Computed values

a-InGaZnO₄, O atom (of a hydroxyl; neighbours Zn at 1.95 Å (which has 4 O), Zn at 2.17 Å (4 O), In at 2.27 Å (6 O); H at 0.972 Å; 0.97 Å from the defect) at interstitial H (charge -1; as a hydroxyl; nearest metals Zn at 2.3 Å, In at 2.4 Å, Zn at 2.4 Å, Zn at 2.5 Å and Zn at 2.8 Å) by LAK on r2SCAN geometries (remark: such values missed their lab check; a learned potential made the glass; it may ionize in a larger cell; metals trap two of the electrons, and in HSE06 such forms are almost never as stable as charge +1; includes a lasting rearrangement of the glass) => nuclear quadrupole coupling constant C_Q of ¹⁷O -5.71 MHz, asymmetry parameter η of the electric field gradient tensor 0.32